First-principles data

GGA-PBE run on molybdenum phosphide (MoP) in P-6m2, no. 187, (11-20) facet, 4.9-Å-thick slab finished: surface energy = 2.20 J m⁻²
GGA-PBE run on NaMnP in P4/nmm, (100) surface, 9.3 Å film finished: work function Φ = 3.25 eV